DFT results

MnTe (space group P63/mmc) was studied in r2SCAN+rVV10, where its hole mass in the heaviest direction equals 0.67 mₑ, its holes' distance to the next band at their edge equals 0.00 eV, its electrons' least distance to the next band, among the states near their edge equals 0.22 eV and its holes' least distance to the next band, among the states near their edge equals 0.00 eV. When MnTe (hexagonal, P63/mmc) is measured, the hole mass is 0.47 m_e (5e+19 carriers per cm³, 77 to 240 K, p-type, from thermopower).
RbClO4 (space group F-43m) was studied in HSE06 hybrid DFT, where its computed least direct gap equals 7.13 eV, its density equals 2.63 g/cm³ and its energy above competing phases equals 87 meV/atom. Experimentally, RbClO4 (Pnma) has a density of 3.01 g/cm³.
Within r2SCAN meta-GGA, tetragonal KBaIrH<sub>6</sub> (space group P4/nmm) is found to have a volume of 14.8 Å³/atom.
Within r2SCAN meta-GGA, AuAlS2 (space group R-3m) is found to have a computed band gap of 2.01 eV.